Calculated properties

compound; space group; system; functional; band gap in PBEsol [eV]
Zr9O10; C2; compare: mixture; PBEsol; 0.00